First-principles data

[r2SCAN meta-GGA] V_O with 2 Al replacing 2 adjacent Hf near the a-HfO2/a-InGaZn4O7 interface, 0.2 Å deep in a-HfO2, measured from interface 1 (remark: one site in one model; the defect moves or rebonds away from this site; a lower structure may be missing; includes a wider rearrangement of the stack; not checked against measurements): passivation reaction energy (negative if exothermic) exchanging atoms with fcc Al and hcp Hf (Fermi level at mid-gap of amorphous InGaZn4O7) = 7.88 eV
[HSE06 hybrid DFT] an O vacancy with 2 Al in place of 2 Hf beside it near the interface of amorphous HfO2 on amorphous InGa3Zn2O8, 0.2 Å into the amorphous HfO2 from interface 1 (remark: one site in one model; includes a wider rearrangement of the stack; a lower structure may be missing; a nearby site is lower; a lower state of another sort isn't counted; a hybrid's energy for a metal is a doubtful reference; not checked against measurements): passivation reaction energy (negative if exothermic) exchanging atoms with fcc Al and hcp Hf (Fermi level at mid-gap of amorphous InGa3Zn2O8) = 7.32 eV